Computed values

With HISS, we obtain for ScPd6PbGe in P-6 an average volume per atom of 16 Å³ per atom.
Calculations on Ga<sub>2</sub>PdHf<sub>6</sub> in P-62m with r²SCAN yield an average volume per atom of 20 Å³ per atom.
With PBEsol, we obtain for MoRhP in Pnma an average volume per atom of 13 Å³ per atom.
Calculations on SnHfO<sub>4</sub> in P2/c with PBEsol yield an average volume per atom of 12 Å³ per atom.
With r²SCAN, we obtain for ordered YCdAl<sub>0.75</sub>Ga<sub>0.25</sub> in Imm2 an average volume per atom of 23 Å³ per atom.
Calculations on YScCu2O2TeSe in Imm2 with r²SCAN yield an average volume per atom of 17 Å³ per atom.
With PET-OMat-S (machine-learned potential), we obtain for Sr3Mg2Al4 in C2/m an average volume per atom of 29 Å³ per atom.
Calculations on FrRbK2Cl4 in P2/m with MS1 yield an average volume per atom of 37 Å³ per atom.